First-principles data

formula	symmetry	theory	result
HfZr4Cu	P4/mmm, #123	DFT (r2SCAN)	unscreened intraband plasma energy 3.83 eV; unscreened plasma energy (minimum over polarisation directions) 3.04 eV; lowest-energy plasmon 16.59 eV; localized surface plasmon resonance quality factor −ε_1/ε_2 at 633 nm 0.38; solar absorptivity of the opaque material 36 %; fraction of daylight transmitted by a 10-nm-thick film 25 %
FeRh2O6	P-31m, #162	hybrid DFT (HSE06)	theoretical E_g (one spin channel) 2.45 eV
CoPdSb	P4/nmm, #129	DFT (r2SCAN)	Im ε_inter at ħω = 0.5 eV 23; Im ε_inter at ħω = 0.75 eV 29; Im ε_inter at ħω = 1 eV 50; Im ε_inter at ħω = 1.25 eV 43; Im ε_inter at ħω = 1.5 eV 26; Im ε_inter at ħω = 2 eV 21
Y5BiP6	C2/m, #12	DFT (r2SCAN)	formation energy relative to the convex hull 68 meV/atom; E_coh per atom 5.10 eV/atom; ρ 4.97 g/cm3; DFT+SOC formation energy -1.469 eV/atom
RbNa2LiCl4	Cmcm, #63	r2SCAN+rVV10	CBM effective mass 0.43 m0
La3Fe4Ga4	I-43m	DFT (r2SCAN)	density of states at the Fermi level 0.47 per eV per atom
Ni2MnBr6	C2/m, #12	r2SCAN+U+rVV10	effective mass of electrons along the crystallographic b axis 2.2 m0; m_e* (24° from [101]) 7.1 m0
FrRb2PtO2	Pnnm, #58	r2SCAN+rVV10 shifted to the HSE06 gap	n (E ∥ a, λ = 589 nm) 1.89; refractive index n_b at 589 nm 2.01; index of refraction for c-polarized light (589 nm) 1.87
C11H8N3NiS4	P-1, #2	r2SCAN+rVV10	magnetic moment 0.04 μB/atom
Y2NiRh4P3	P-4m2, #115	DFT (r2SCAN)	P 3p electron count per atom (filled states) 3.6; centroid of the occupied P 3p PDOS (E_F = 0) -5.00 eV
SrCaNi(PO4)2	P-1, #2	r2SCAN+U	electron density-of-states effective mass 19 m0; N_c at room temperature 2e+21 cm⁻³; energy separation to the next conduction band of the same spin 0.11 eV; effective mass of a hole (m*_h) 12 m0; m_dh* 9.6 m0; effective density of states in the valence band at room temperature 7.5e+20 cm⁻³
LiTi3N4	Cmmm	DFT (r2SCAN)	Ti 3d electron count per atom (filled states) 2.3; centroid of the occupied Ti 3d PDOS (E_F = 0) -4.22 eV; N 2p electron count per atom (filled states) 4.2; centroid of the occupied N 2p PDOS (E_F = 0) -4.27 eV